Computed values

formula  case  functional  remark  result
H interstitial near the amorphous Al2O3/amorphous InGaZn4O7 interface  3.9 Å deep in the amorphous Al2O3 measured from interface #1, number of bonds: 1 to O for charge +1 e, 2 to Al for charge -1 e  TASK  one site in one model; one charge is only metastable; the same calculation in HSE06 missed its lab check  transition level above valence band of amorphous InGaZn4O7 (+1/0) 4.68 eV; transition level above valence band of amorphous InGaZn4O7 (+1/-1) 2.70 eV
amorphous HfO2 between TiN(001) electrodes with 5.2 more O per nm²  Ti atom (bonded to 1 O at 2.00 Å and 5 N at 2.07 to 2.21 Å; 2.5 Å from the defect's centre; in the electrode's outer plane) at interstitial H (2.4 Å into the amorphous HfO2 from the electrode's outer plane) in a stack  r2SCAN ΔSCF  atoms' shifts narrowly missed their lab check; one small model of the interface; the stack has a lower, rebuilt form  core-level Ti 2p3/2 binding energy (from the Fermi level, calibrated to one measured line) 455.93 eV; core-level Ti 2p binding-energy shift (relative to the mean line inside the electrode without the defect) 0.87 eV
initially bare Al(110), after adsorbing 13.3 S per nm²  reaction S(g) → S(surface), 0.90 nm² cell  rev-vdW-DF2//r2SCAN+rVV10  r2SCAN+rVV10 missed its lab check; a rebuilt layer, which a real surface needn't reach  mean reaction energy (from zero up to this coverage) -5.06 eV
loss of I⁻ from GeH3I on gas-phase electron attachment to leave neutral GeH3  -  CCSD(T)//ωB97X-D3(BJ)  not checked against measurements  thermochemical threshold energy at 0 K -0.16 eV